altaite (PbTe), ε = +2.4% along [001], all other strain components zero / LDA / calculated smallest direct gap 0.585 eV; vs expt.: unstrained PbTe (rocksalt, Fm-3m): smallest direct gap = 0.32 eV (300 K)
ZrHfBa₂O₆ (R3̄m), at the lattice parameters of Pb₂HfZrO₆ / PBE0 / calculated smallest direct gap 5.615 eV